DFT results

Q: What does LAK on r2SCAN geometries give for an O atom (neighbours Ga at 1.85 Å (which has 4 O), Ga at 1.85 Å (4 O), In at 2.21 Å (5 O); 3.04 Å from the defect) at an O vacancy (charge +1; the missing O was bonded to 1 In and 3 Zn; nearest metals Zn at 1.9 Å, Zn at 2.1 Å, In at 2.1 Å, Zn at 2.5 Å and Ga at 3.3 Å) in InGaZnO₄ in the amorphous state (remark: a learned potential made the glass; it may ionize in a larger cell; this form is never the stable one in HSE06)?
A: The s contribution to the local spin moment in the PAW sphere is 0.004 electrons and the l = 1 projected spin population in the atom's PAW augmentation sphere is 0.035 electrons.

Q: What does HSE06-D3(BJ)//r2SCAN+rVV10 give for the reaction [C2H3O2]* + HfCp(NMe2)3 → NMe2* + [C2H3O2]Hf(C5H5)(NMe2)2 (HfCp(NMe2)3 = (cyclopentadienyl)tris(dimethylamido)hafnium) at a full inhibitor layer of acetic acid (bound by AcOH + OH* → C2H3O2* + H2O; 3.4 per nm²) on OH-terminated amorphous SiO₂ (4.1 OH nm⁻²) (1.45 nm² cell) (remark: not checked against measurements; one patch of a glass that a learned potential made; the separated products may be too high; the slab has a lower form)?
A: The reaction energy from the separated reactants to the separated products is -0.38 eV.

Task: estimate the B2GP-PLYP-D3(BJ)//ωB97X-D3(BJ) result for the gas-phase dissociative ionization e⁻ + TaCl3(OMe) → TaCl2(OMe)⁺ + Cl + 2 e⁻ (remark: not checked against measurements).
Answer: thermodynamic threshold energy at 0 K 11.10 eV

Task: estimate the LAK on r2SCAN geometries result for a Ga atom (bonded to 4 O; to 5 O without the defect; 2.01 Å from the defect) at an O vacancy (charge +2; the missing O was bonded to 1 In and 2 Ga; nearest metals Ga at 2.0 Å, In at 2.1 Å, Ga at 2.3 Å, Zn at 2.7 Å and In at 3.4 Å) in amorphous indium gallium zinc oxide with an atomic ratio of In:Ga:Zn = 3:1:1 (remark: such values missed their lab check; a learned potential made the glass).
Answer: gallium-71 quadrupolar coupling C_Q 27.9 MHz

Task: estimate the HSE06 hybrid DFT result for a Mn atom occupying a Zr lattice site (Mn(Zr)) in monoclinic ZrO₂ (remark: this method missed its lab check on levels).
Answer: FWHM at 300 K of the luminescence from hole capture by a centre of charge -2 0.75 eV

Task: estimate the HSE06-D3//r2SCAN+rVV10 result for HNEt2 adsorbed on Si(100)-(2×1), with one Cl on each dimer atom (coverage 0.85 per nm², intact) (remark: not checked against measurements).
Answer: E_slab+ads − E_slab − E_ads,free -0.36 eV

Q: What does ωB97M-V//ωB97X-D3(BJ) give for loss of neutral SH from Sn(SH)₄⁻ to form Sn(SH)₃⁻ in the gas phase (remark: not checked against measurements)?
A: The dissociation energy (T = 0 K) is 1.26 eV.

Task: estimate the LAK on r2SCAN geometries result for a Zn atom (neighbours O at 1.92, 1.96, 1.97 and 1.99 Å; H at 1.77 Å; nearest metal Ga at 2.91 Å; 1.77 Å from the defect) at an O vacancy holding two H (charge +1; as two H on metals; the missing O was bonded to 2 Ga and 2 Zn; nearest metals Ga at 2.2 Å, Zn at 2.4 Å, Ga at 2.4 Å, Zn at 2.6 Å and Ga at 3.6 Å) in amorphous Ga-Zn-O with Ga:Zn = 2:1 (remark: a learned potential made the glass; the isotropic part lacks core polarization; this form is never the stable one in HSE06).
Answer: A_iso(⁶⁷Zn) -40.7 MHz, ⁶⁷Zn hyperfine principal value (smallest in magnitude) -25.1 MHz, ⁶⁷Zn hyperfine principal value (intermediate in magnitude) -39.0 MHz and principal value of A(⁶⁷Zn) with the largest magnitude -58.1 MHz

Q: What does ωB97M(2)//PBE0-D3(BJ) give for the gas-phase reaction Sc(C5Me5)3 → Sc(C5Me5)2 + C5Me5 (remark: not checked against measurements)?
A: The bond-breaking enthalpy at 298 K is 161.1 kJ/mol.

Task: estimate the r2SCAN+rVV10 result for a surface Ru atom (bonded to 6 Al and 4 Ru, and to F of the adsorbate; level with the adsorbate-free surface's top heavy atom; one of 2 alike) beside reacted SF6 (split into F3S (on Ru), 2 × F (on Al and Ru) and F (on Al)) on pristine RuAl(110) (coverage 1.00 per nm²) (remark: other products may be lower).
Answer: shortest Ru–Al bond length 2.50 Å, longest Ru–Al bond 2.69 Å, Ru-Ru bond length (min) 2.95 Å, d_max(Ru–Ru) 3.05 Å and Ru–F(ads) bond length 2.30 Å

Task: estimate the r2SCAN + T-matrix and Boltzmann transport result for In at a substitutional site (In(C)) in cubic diamond (C) (charge +1, 2 unpaired electrons, no free-carrier scattering, 1e20 defects/cm³) (remark: this method missed its lab check on dopants that give free carriers; leaves out scattering by the defect's spin or reorientation; rough, as its spin state depends on the k-points).
Answer: mean inverse phonon lifetime at 4 THz from the defect mass difference alone 5.6 ns⁻¹, mean inverse phonon lifetime at 6 THz from the defect mass difference alone 93 ns⁻¹, mean inverse phonon lifetime at 8 THz from the defect mass difference alone 930 ns⁻¹, mean inverse phonon lifetime at 12 THz from the defect mass difference alone 110 ns⁻¹, mean inverse phonon lifetime at 16 THz from the defect mass difference alone 61 ns⁻¹ and mean inverse phonon lifetime at 24 THz from the defect mass difference alone 76 ns⁻¹

Task: estimate the r2SCAN+rVV10 result for the reaction SiH2(g) → SiH2* (addition to dangling bonds; the Si atom bridges the two sites) at the two atoms of one dimer (bare Ge and bare Ge) on otherwise Cl-passivated Ge(001)-2×1 surface (2.56 nm² cell) (remark: a structure isn't fully relaxed).
Answer: ΔZPE of reaction (separated reactants → product) 0.16 eV

Task: estimate the r2SCAN with spin–orbit coupling result for ScCo2Si2 in I4/mmm (remark: not checked against measurements).
Answer: (ρ₀λ)_a, constant mean free path 17.9 ×10⁻¹⁶ Ω m², (ρ₀λ)_c, constant mean free path 10.5 ×10⁻¹⁶ Ω m² and orientation-averaged ρ₀λ figure of merit in the constant-mean-free-path approximation 14.5 ×10⁻¹⁶ Ω m²

Q: What does RPBE give for Ar on Co's site at the basal ⟨a⟩ edge dislocation in Co in P6₃/mmc, #194 (Burgers vector 1/3⟨11-20⟩, line along ⟨1-100⟩, glide plane (0001), one defect per 8.7 Å of line)?
A: The Ar nearest-neighbour distance at the dislocation core is 2.51 Å, the Löwdin atomic charge of Ar at the dislocation core is 0.22 e, the Hirshfeld moment on the Ar atom at the dislocation core is 0.03 Bohr magnetons, the lowest-energy site to core center distance is 3.2 Å and the excess Voronoi volume of its most stable site in the clean dislocation core is 6.3 %.

Task: estimate the TASK result for vacant O site near the boundary between non-crystalline SiO₂ and non-crystalline InGaZnO₄ (model 2) (3.2 Å into the amorphous InGaZnO4 from interface 1, at a site bonded to 2 Ga + 1 Zn) (remark: one site in one model; the glass itself may hold the carrier; a nearby site is lower; a lower state of another sort isn't counted; not converged with the cell's size; a lower structure may be missing; the same calculation in HSE06 missed its lab check).
Answer: +2/0 CTL referenced to the VBM of amorphous InGaZnO₄ 1.52 eV

Q: What does r2SCAN + Boltzmann transport with a constant relaxation time give for BaIr2P2 in I4/mmm (r2SCAN structure) (remark: this method missed its lab check on Hall coefficients for a constant mean free path; a component's sign depends on the scattering that is assumed)?
A: The normal Hall coefficient at 295 K (low field along a, negative for n-type conduction) is 0.517 ×10⁻¹⁰ m³/C, the low-field ordinary Hall coeff. (295 K, B ∥ c, n-type negative) is -1.00 ×10⁻¹⁰ m³/C and the ordinary R_H at 295 K (low-field limit, directional average, negative if electron-like) is 0.010 ×10⁻¹⁰ m³/C.

Task: estimate the HSE06 ΔSCF on r2SCAN+rVV10 geometries result for an O atom (in C4H10O3P; bonded to P, and to Hf of the surface; one of 2 alike) of reacted BuPO3H2 (split into C4H10O3P (on Hf) and H (on O)) on hydroxylated monoclinic HfO2(-111), with 2.3 terminal OH and 2.3 bridging OH per nm² (coverage 0.76 per nm²) (remark: not checked against measurements; other products may be lower).
Answer: core-level O 1s binding-energy shift (relative to O bonded to P in gaseous BuPO3H2) -0.39 eV

Q: What does rev-vdW-DF2//r2SCAN+rVV10 give for the reaction Si-H* + HfCl4 → Si-HfCl3* + HCl on β-Si₃N₄(0001) with a mixed termination of Si-H at 6.0 nm⁻² and NH at 6.0 nm⁻² (1.50 nm² cell) (remark: r2SCAN+rVV10 missed its lab check on barriers)?
A: The activation energy E_a referenced to the adsorbed state is 2.18 eV and the transition-state level, with the zero of energy at the separated reactants is 1.61 eV.

Task: estimate the LC-ωPBE-D3(BJ)/SMD//B3LYP-D4 result for acid-promoted hydrolysis of the Si–C linkage in Si(OH)₃–CH(SiH₃)₂ (model compound for SiC or SiCO) with aqueous H₃O⁺ (3 further explicit waters, etchant at 1 mol/L, an alternative to the lowest path found, direct path with no adduct) (remark: this method missed its lab check; probably too high, as the hydronium must stay beside the bond).
Answer: Gibbs free energy barrier at 25 °C (largest rise from the reactants or any preceding minimum) 179.5 kJ/mol

Q: What does r2SCAN meta-GGA give for Cl on O's site in Dy2O3 in Ia-3?
A: The number of unpaired electrons (q = +1) is 0.0 and the number of unpaired electrons (q = 0) is 1.

Q: What does r2SCAN meta-GGA give for Ru substituting for Al at the Σ5 (310)[001] symmetric tilt grain boundary in θ-CuAl₂ (one solute atom per 0.91 nm²) (remark: not checked against measurements)?
A: The Rice-Wang change in work of separation per solute atom, solute left in its as-cleaved position (negative if embrittling) is 0.47 eV, the segregation-induced change in ideal work of fracture per unit area, solute staying at its as-cleaved site is 0.08 J m-2 and the surface segregation energy from a substitutional site in bulk CuAl₂, solute left at its as-cleaved site (negative if bound) is -0.26 eV.

Q: What does harmonic transition-state theory on optB88-vdW//rev-vdW-DF2 give for the reaction Ru(acac)2(CO)2* + O* → Ru(CH3C(O)CHC(CH2)O)(acac)(CO)2* + OH* on Ru(10-15) (acac: acetylacetonate) (remark: the same calculation in rev-vdW-DF2 missed its lab check on barriers; a lower path, on which other bonds change too, may exist)?
A: The log10 of the forward rate constant in site⁻¹ s⁻¹ at 200 °C and unit coverages is -1.5, the log10 of the forward rate constant in site⁻¹ s⁻¹ at 300 °C and unit coverages is 0.9, the log10 of the forward rate constant in site⁻¹ s⁻¹ at 400 °C and unit coverages is 2.6 and the log10 of the reverse rate constant in s⁻¹ at 300 °C, per site at unit coverages is -13.3.

Task: estimate the HSE06 + Boltzmann transport with a constant mean free path result for NbO in Pm3̄m, #221 (r2SCAN structure) (remark: not checked against measurements).
Answer: transverse Lorentz-force magnetoresistance Δρ/ρ (mean over three axes, B × MFP = 100 T nm) 1.2 %, transverse Lorentz-force magnetoresistance Δρ/ρ (mean over three axes, B × MFP = 1000 T nm) 28 %, longitudinal Lorentz-force magnetoresistance Δρ/ρ_0 (three-axis mean, B × mean free path = 100 T nm) 0.87 % and longitudinal Lorentz-force magnetoresistance Δρ/ρ_0 (three-axis mean, B × mean free path = 1000 T nm) 20 %

Q: What does transition-state theory on HSE06-D3(BJ)//r2SCAN+rVV10 give for the reaction BH3(g) → BH2* + H* (dissociative adsorption; BH2 goes to the C atom and H to the Si atom) at an atom of a step's edge and a top atom bonded to it (bare Si and bare C) on otherwise H-terminated 4H-SiC(0001̄) with bilayer steps (2.62 nm² cell) (remark: r2SCAN+rVV10 missed its lab check on barriers)?
A: The log₁₀ of the first-order rate constant for reaction from the adsorbed state, in s⁻¹, at 1100 °C is 12.3, the log₁₀ of the first-order rate constant for reaction from the adsorbed state, in s⁻¹, at 1350 °C is 12.3 and the log₁₀ of the first-order rate constant for reaction from the adsorbed state, in s⁻¹, at 1600 °C is 12.4.